Calculated properties

1. (101̄1)-oriented Ni₃Hf₂Si surface (P6₃/mmc), nonmagnetic calculation: r2SCAN work function 3.73 eV
2. Pd₂W (Immm): r2SCAN formation enthalpy -0.04 eV/atom